organosilicate glass (SiCOH) with CH2 as a quarter of its bridges (modelled as Si32C16O48H32), reaction Si-C + H2 → Si-H + H-C of one molecule with one Si-C bond, at the bond with the lowest transition state found by r2SCAN+rVV10 (remark: barely checked against measurements; the glass is a bond-switching model; probably about 0.2 eV too low, to judge by coupled cluster on molecules) -> E_act with respect to the molecule's most favorable state next to the bond 2.59 eV
bare (001) face of TiSi₂ in the C54 structure (Strukturbericht notation), reaction Hf(OtBu)4 → C16H35HfO4* + H* (by C-H scission; Hf(OtBu)4 = tetrakis(tert-butoxo)hafnium), 1.57 nm² cell by rev-vdW-DF2//r2SCAN+rVV10 (remark: r2SCAN+rVV10 missed its lab check on barriers; the slab has a lower form) -> activation barrier from the adsorbed state 0.84 eV, transition-state energy referenced to the reactants at infinite separation -2.36 eV
clean Si₀.₇₅Ge₀.₂₅(001)-(2×1) strained to Si (−1.0%), reaction SiH3CH3(g) → SiH2CH3* + H* (dissociative adsorption) at the two atoms of one dimer (bare Ge and bare Ge), 2.36 nm² cell by rev-vdW-DF2//r2SCAN+rVV10 (remark: r2SCAN+rVV10 missed its lab check on barriers; one random arrangement of the alloy) -> activation energy from the adsorbed state 0.75 eV, apparent barrier referenced to separated reactants 0.27 eV, reverse reaction barrier 1.62 eV, energetic span δE, max(E_j − E_i) with state j after state i 0.75 eV
amorphous SiO2 with 4.1 OH per nm², reaction O-H* + Ru(EtCp)(NC4H4) → O-Ru(NC4H4)* + EtCpH (Ru(EtCp)(NC4H4) = (ethylcyclopentadienyl)(pyrrolyl)ruthenium), 1.45 nm² cell by ωB97M-V//r2SCAN+rVV10 (remark: r2SCAN+rVV10 missed its lab check on barriers; a lower path may exist; one patch of a glass that a learned potential made; the adsorbed and transition states count from slightly different forms of the surface; the reference surface relaxed to a lower form; the slab has a lower form) -> activation barrier from the adsorbed state 2.08 eV
(011̄2) InF₃, ligand transfer F* + AlCl(CH3)2 → CH3* + AlFCl(CH3), which hands CH3 to a top In atom (originally bonded to 6 F), 1.17 nm² cell by r2SCAN+rVV10 (remark: this method missed its lab check on barriers) -> activation energy from the adsorbed state 0.28 eV, energy of the TS referenced to the separated reactants -1.90 eV, E_a,rev (from the adsorbed products) 0.26 eV, overall activation barrier including product desorption (maximum energy increase from any state to a subsequent one) 1.86 eV
H-passivated Si(110), reaction H* + H* → H2(g) (recombinative desorption) at two bonded surface atoms (Si-H and Ge-H), 1.25 nm² cell by HSE06-D3(BJ)//r2SCAN+rVV10 with a CCSD(T) cluster correction (remark: r2SCAN+rVV10 missed its lab check on barriers; a higher saddle may lie on the way; other bonds change too; the surface rearranged as it relaxed) -> E_act 2.67 eV, activation energy of the reverse reaction starting from the adsorbed products 0.85 eV
bare Cu(110), reaction SiMe3(NMe2) → C5H14NSi* + H* (by C-H scission; SiMe3(NMe2) = (dimethylamino)trimethylsilane), 1.08 nm² cell by optB88-vdW//r2SCAN+rVV10 (remark: r2SCAN+rVV10 missed its lab check on barriers) -> activation barrier from the adsorbed state 1.15 eV, transition-state energy referenced to the reactants at infinite separation 0.12 eV
H-terminated Si(100)-(2×1) with one H per dimer atom, reaction Si-H* + AlEt3 → Si-AlEt2* + C2H6 (ligand exchange on a hydrogen-ended surface), 1.18 nm² cell by rev-vdW-DF2//r2SCAN+rVV10 (remark: not checked against measurements) -> activation energy from the adsorbed state 0.78 eV, apparent barrier referenced to separated reactants 0.12 eV, activation energy of the reverse reaction starting from the adsorbed products 1.25 eV, effective energy barrier including the desorption step (largest climb from any state to any later state) 0.78 eV
β-Si₃N₄(0001) with 6.0 OH/nm² and 6.0 NH/nm², reaction N-H* + HfI4 → N-HfI3* + HI, 1.50 nm² cell by rev-vdW-DF2//r2SCAN+rVV10 (remark: r2SCAN+rVV10 missed its lab check on barriers; includes a surface proton's move; other bonds change too; the saddle may be that of another motion; the slab has a lower form) -> activation barrier from the adsorbed state 2.22 eV
clean Si(001)-(2×1), reaction BH3(g) → BH2* + H* (dissociative adsorption; BH2 goes to the Sb atom and H to the Si atom) at the two atoms of one dimer (bare Si and bare Sb), 2.36 nm² cell by r2SCAN+rVV10 (remark: this method missed its lab check on barriers; a higher saddle may lie on the way; the adsorbed state is at another site) -> activation energy from the adsorbed state 1.61 eV
otherwise H-covered 4H-SiC(000-1) with bilayer steps, reaction CH3Cl(g) → CH3* + Cl* (dissociative adsorption; CH3 goes to the Si atom and Cl to the C atom) at an atom of a step's edge and the lower terrace's nearest (bare Si and bare C), 2.62 nm² cell by rev-vdW-DF2//r2SCAN+rVV10 (remark: r2SCAN+rVV10 missed its lab check on barriers; a lower path may exist) -> activation energy from the adsorbed state 0.47 eV, apparent barrier referenced to separated reactants -0.29 eV, reverse reaction barrier 2.25 eV
amorphous Ta2O5 with 4.7 OH per nm², reaction OH* + Hacac → acac* + H2O (Hacac = acetylacetone (enol)), 1.27 nm² cell by ωB97M-V//r2SCAN+rVV10 (remark: r2SCAN+rVV10 missed its lab check on barriers; one patch of a glass that a learned potential made; the slab has a lower form) -> activation barrier from the adsorbed state 0.39 eV, transition-state energy referenced to the reactants at infinite separation -1.05 eV